| crystal | space group | system | theory | remark | log10 of the vacancy-to-host-atom ratio at which half of the hydrogen is trapped at 100 °C | log10 of the vacancy-to-host-atom ratio at which half of the hydrogen is trapped at 400 °C | log10 of the vacancy-to-host-atom ratio at which half of the hydrogen is trapped at 800 °C |
|---|---|---|---|---|---|---|---|
| WN (tungsten mononitride) | Pm-3m, no. 221 | one H atom captured by the N monovacancy | r2SCAN+rVV10 on rescaled r2SCAN geometries | not checked against measurements | -15.7 | -9.0 | -5.9 |